{"formula": "monoclinic HfO2", "sg": "P21/c", "case": "Nb on Hf's site next to interstitial F, charge +1, spin 1/2, about C1 symmetry, nucleus: Hf with 7 O at 2.06 to 2.27 Å and 1 F at 2.23 Å, 2.2 Å from the atom with the most spin", "xc": "PBEsol on HSE06 geometries", "Voronoi atomic spin population ρ [electrons]": -0.001}
{"formula": "4H-SiC", "sg": "P63mc", "case": "Ir on Si's site, 4H polytype, charge -2, spin 3/2, on the hexagonal site of Si, about C3v symmetry, nucleus: Ir with 4 C at 2.06 to 2.08 Å, part of the defect and with the most spin", "xc": "PBEsol on HSE06 geometries", "Voronoi atomic spin population ρ [electrons]": 1.022}
{"formula": "beta-silicon nitride", "case": "C–Ti defect pair (C_{Si}–Ti_{Si}), charge -3, spin 1/2, about C1 symmetry, nucleus: Si with 4 N at 1.65 to 1.75 Å, 3.08 Å from the atom with the most spin", "xc": "DD-PBE0 on HSE06 geometries", "Voronoi atomic spin population ρ [electrons]": 0.004}
{"formula": "diamond cubic silicon", "sg": "Fd3̄m", "case": "Mg interstitial, charge +1, spin 1/2, about Td symmetry, nucleus: Si with 4 Si at 2.36 Å, 7.09 Å from the atom with the most spin, mean of 4 alike", "xc": "HSE06 hybrid DFT", "remark": "probably depends on the cell's size; sensitive to the k-mesh", "Voronoi atomic spin population ρ [electrons]": 0.002, "atomic s spin population ρs (PAW sphere) [electrons]": 0.001}
{"formula": "zinc-blende indium phosphide", "sg": "F4̄3m", "case": "O–S defect pair (O_{P}–S_{P}), charge +1, spin 1/2, about Cs symmetry, nucleus: In with 4 P at 2.55 to 2.58 Å, 7.05 Å from the atom with the most spin, mean of 2 alike", "xc": "r2SCAN on HSE06 geometries", "remark": "this charge is never the stable one", "Voronoi atomic spin population ρ [electrons]": 0.007}
{"formula": "cubic Y2O3", "sg": "Ia-3", "case": "interstitial O next to interstitial O, charge +1, spin 1/2, about C1 symmetry, nucleus: Y with 6 O at 2.16 to 2.32 Å, 2.3 Å from the atom with the most spin", "xc": "r2SCAN on HSE06 geometries", "Voronoi atomic spin population ρ [electrons]": -0.004}
{"formula": "ordered Hf₀.₅Zr₀.₅O₂", "sg": "Pc", "case": "Mg–W defect pair (Mg_{Hf}–W_{Hf}), polar orthorhombic phase, Hf and Zr in alternate (001) planes, charge +1, spin 1/2, about C1 symmetry, nucleus: W with 7 O at 1.77 to 2.27 Å, part of the defect, 3.77 Å from the atom with the most spin", "xc": "r2SCAN on HSE06 geometries", "Voronoi atomic spin population ρ [electrons]": 0.000}
{"formula": "zircon-type hafnium silicate", "case": "P–Y defect pair (P_{Si}–Y_{Hf}), charge -1, spin 1/2, about C1 symmetry, nucleus: Hf with 8 O at 2.08 to 2.28 Å, 3.45 Å from the atom with the most spin", "xc": "r2SCAN on HSE06 geometries", "remark": "this charge is never the stable one", "Voronoi atomic spin population ρ [electrons]": 0.007}
{"formula": "sinoite (disilicon dinitride oxide)", "case": "Cr dopant on a Si site, charge -2, spin 2, about C1 symmetry, nucleus: Si with 1 O at 1.63 Å and 3 N at 1.64 to 1.74 Å, 3.04 Å from the atom with the most spin", "xc": "PBEsol on HSE06 geometries", "Voronoi atomic spin population ρ [electrons]": 0.017}
{"formula": "rutile titanium dioxide", "sg": "P4₂/mnm", "case": "Tc dopant on a Ti site, charge 0, spin 3/2, about D2h symmetry, nucleus: O with 2 Ti at 1.94 to 1.96 Å and 1 Tc at 1.99 Å, 1.99 Å from the atom with the most spin, mean of 4 alike", "xc": "r2SCAN on HSE06 geometries", "Voronoi atomic spin population ρ [electrons]": 0.089}
{"formula": "diamond-cubic germanium", "case": "Si–H defect pair (Si_{Ge}–Hᵢ), at the measured lattice, charge 0, spin 1/2, about C3v symmetry, nucleus: Ge with 4 Ge at 2.44 to 2.45 Å, 5.91 Å from the atom with the most spin, mean of 3 alike", "xc": "r2SCAN on HSE06 geometries", "remark": "this charge is never the stable one; probably depends on the cell's size", "Voronoi atomic spin population ρ [electrons]": 0.015}
{"formula": "baddeleyite (zirconium dioxide)", "case": "F–F defect pair (F_{O}–Fᵢ), charge +1, spin 1/2, on the O site with 3 Zr at a mean 2.09 Å, about C1 symmetry, nucleus: F with 3 Zr at 2.23 to 2.25 Å, 1 F at 2.24 Å and 3 O at 2.44 to 2.54 Å, part of the defect, 3.53 Å from the atom with the most spin", "xc": "HSE06 hybrid DFT", "Voronoi atomic spin population ρ [electrons]": 0.000, "PAW-sphere p spin population of the atom [electrons]": 0.001}
{"formula": "zinc-blende gallium arsenide", "sg": "F4̄3m", "case": "Ta dopant on a Ga site, charge 0, spin 1, about Td symmetry, nucleus: Ga with 4 As at 2.45 to 2.46 Å, 4.04 Å from the atom with the most spin, mean of 12 alike", "xc": "PBEsol on HSE06 geometries", "Voronoi atomic spin population ρ [electrons]": 0.023}
{"formula": "zinc-blende gallium phosphide", "case": "Pd dopant on a Ga site, charge 0, spin 3/2, about Td symmetry, nucleus: P with 1 Pd at 2.36 Å and 3 Ga at 2.36 Å, 2.36 Å from the atom with the most spin, mean of 4 alike", "xc": "PBEsol on HSE06 geometries", "remark": "the ground state is unsure", "Voronoi atomic spin population ρ [electrons]": 0.280}
{"formula": "tetragonal STO", "sg": "I4/mcm", "case": "Co dopant on a Ti site, charge -2, spin 3/2, about Ci symmetry, nucleus: Ti with 6 O at 1.82 to 2.05 Å, 3.85 Å from the atom with the most spin, mean of 2 alike", "xc": "PBEsol on HSE06 geometries", "remark": "some of the distortion may be the host's own", "Voronoi atomic spin population ρ [electrons]": 0.004}
{"formula": "alpha-aluminum oxide", "case": "Cr dopant on an Al site, charge +2, spin 1/2, about C1 symmetry, nucleus: Al with 6 O at 1.82 to 2.05 Å, 2.84 Å from the atom with the most spin", "xc": "PBEsol on HSE06 geometries", "Voronoi atomic spin population ρ [electrons]": 0.005}